1. cesium potassium molybdenum chloride (Cs2KMoCl6) (space group #225): HSE06 hybrid DFT arithmetic mean of the Voigt and Reuss shear moduli 8.42 GPa, isotropic Young's modulus in the Voigt–Reuss–Hill (VRH) scheme 21.91 GPa, elastic constant C11 41.83 GPa, elastic constant C12 6.56 GPa, elastic constant C44 4.88 GPa, largest local spin magnetic moment μ_spin 2.535 μB
2. intermetallic LuRu (space group #221): PET-OMat-S (machine-learned potential) arithmetic mean of the Voigt and Reuss shear moduli 44.37 GPa, isotropic Young's modulus in the Voigt–Reuss–Hill (VRH) scheme 118.9 GPa, elastic constant C11 205.9 GPa, elastic constant C12 82.03 GPa, elastic constant C44 35.41 GPa, Voigt-Reuss-Hill Poisson ratio ν_VRH 0.339
3. intermetallic RhAg2Cu3 (space group #156): MACE-MPA-0 (machine-learned potential) arithmetic mean of the Voigt and Reuss shear moduli 42.31 GPa, isotropic Young's modulus in the Voigt–Reuss–Hill (VRH) scheme 113.5 GPa, elastic constant C11 195.9 GPa, elastic constant C12 110.0 GPa, elastic constant C13 69.33 GPa, elastic constant C33 188.0 GPa
4. CuGeO3 (space group #161): SevenNet-l3i5 (machine-learned potential) arithmetic mean of the Voigt and Reuss shear moduli 38.65 GPa, isotropic Young's modulus in the Voigt–Reuss–Hill (VRH) scheme 108.7 GPa, elastic constant C11 300.3 GPa, elastic constant C12 193.6 GPa, elastic constant C13 122.2 GPa, elastic constant C33 271.6 GPa
5. SnGeSe2 (space group #123): rVV10 arithmetic mean of the Voigt and Reuss shear moduli 32.86 GPa, isotropic Young's modulus in the Voigt–Reuss–Hill (VRH) scheme 81.39 GPa, elastic constant C11 93.28 GPa, elastic constant C12 49.63 GPa, elastic constant C13 12.18 GPa, elastic constant C33 132.0 GPa
6. intermetallic V2Mn3CoPb2 (space group #160): MACE-MPA-0 (machine-learned potential) arithmetic mean of the Voigt and Reuss shear moduli 33.68 GPa, isotropic Young's modulus in the Voigt–Reuss–Hill (VRH) scheme 90.49 GPa, elastic constant C11 157.7 GPa, elastic constant C12 73.57 GPa, elastic constant C13 55.57 GPa, elastic constant C33 181.7 GPa
7. RbLiTeBr4Cl2 (space group #5): MACE-MPA-0+D3(BJ) (machine-learned potential) arithmetic mean of the Voigt and Reuss shear moduli 4.49 GPa, isotropic Young's modulus in the Voigt–Reuss–Hill (VRH) scheme 12.10 GPa, Voigt-Reuss-Hill Poisson ratio ν_VRH 0.348, longitudinal acoustic velocity (polycrystalline average) 2.393 km/s, aggregate shear-wave velocity VS 1.157 km/s, Debye temperature derived from elastic moduli 120.0 K
8. ruthenium iron phosphide (RuFeP4) (space group #10): MACE-MPA-0 (machine-learned potential) arithmetic mean of the Voigt and Reuss shear moduli 132.7 GPa, isotropic Young's modulus in the Voigt–Reuss–Hill (VRH) scheme 319.6 GPa, Voigt-Reuss-Hill Poisson ratio ν_VRH 0.204, longitudinal acoustic velocity (polycrystalline average) 7.939 km/s, aggregate shear-wave velocity VS 4.841 km/s, Debye temperature derived from elastic moduli 664.9 K
9. Li3Au8 (space group C2/m): SevenNet-0 (machine-learned potential) arithmetic mean of the Voigt and Reuss shear moduli 15.25 GPa, isotropic Young's modulus in the Voigt–Reuss–Hill (VRH) scheme 43.42 GPa, Voigt-Reuss-Hill Poisson ratio ν_VRH 0.424, longitudinal acoustic velocity (polycrystalline average) 2.854 km/s, aggregate shear-wave velocity VS 1.037 km/s, Debye temperature derived from elastic moduli 136.4 K
10. ScSeF (space group #12): SevenNet-0+D3(BJ) (machine-learned potential) arithmetic mean of the Voigt and Reuss shear moduli 20.30 GPa, isotropic Young's modulus in the Voigt–Reuss–Hill (VRH) scheme 55.29 GPa, Voigt-Reuss-Hill Poisson ratio ν_VRH 0.361
11. CoPt (space group Pnma): MACE-MPA-0 (machine-learned potential) arithmetic mean of the Voigt and Reuss shear moduli 83.95 GPa, isotropic Young's modulus in the Voigt–Reuss–Hill (VRH) scheme 224.6 GPa, Voigt-Reuss-Hill Poisson ratio ν_VRH 0.338, longitudinal acoustic velocity (polycrystalline average) 4.687 km/s, aggregate shear-wave velocity VS 2.320 km/s, Debye temperature derived from elastic moduli 325.4 K [experiment: CoPt (phase not stated): Young's modulus = 196.13 GPa (tempered after quenching, partly ordered)]
12. Ru3RhNiAl5 (space group P4mm): SevenNet-l3i5 (machine-learned potential) arithmetic mean of the Voigt and Reuss shear moduli 52.76 GPa, isotropic Young's modulus in the Voigt–Reuss–Hill (VRH) scheme 144.9 GPa, elastic constant C11 298.2 GPa, elastic constant C12 144.3 GPa, elastic constant C13 143.3 GPa, elastic constant C33 260.7 GPa